Calculated properties

Formula, Space group, System, Theory, Remark, Maximum zone-center phonon frequency (no LO-TO splitting) [cm^-1]
In3Ga2As4Bi, R3m, -, r²SCAN, without LO-TO splitting, 242
SrAuIn2Ge, I4mm, +0.5% uniaxial strain along [110], r²SCAN, without LO-TO splitting, 199
WVP2, Pmc2_1, -, PET-MAD-S 1.6 (machine-learned potential), without LO-TO splitting, 417
Ba2CoGa, R3m, on the lattice of Ba2PtGa, SevenNet-l3i5 (machine-learned potential), without LO-TO splitting, 124
BeRbK3P2, R3m, -, r²SCAN, without LO-TO splitting, 868
MoVSe2Te2, P3m1, -, rVV10, without LO-TO splitting, 310
Rh3ZrY2, P-3m1, -, PET-OMat-S (machine-learned potential), without LO-TO splitting, 184
CsRbV2N4, F-43m, "+2% uniaxial strain along [110], other dimensions held", r²SCAN, without LO-TO splitting, 1030